Computed values

| Compound | Space group | System | Theory | Result |
|---|---|---|---|---|
| ordered In0.25Al0.5Ga0.25As0.25P0.25Sb0.5 | P1 | 1/1 SL | HSE | density 4.631 g/cm³; mean distance to the nearest neighbour 2.488 Å; lattice constant a 5.958 Å; lattice constant b 5.965 Å; lattice constant c 7.251 Å; mean distance from P to its 4 nearest neighbours 2.440 Å |
| CsKAgF5 | Pmmm | 3/3 SL | r²SCAN | density 3.874 g/cm³; mean distance to the nearest neighbour 2.282 Å; lattice constant a 4.307 Å; lattice constant b 6.013 Å; lattice constant c 18.61 Å; mean distance from Cs to its 10 nearest neighbours 3.128 Å |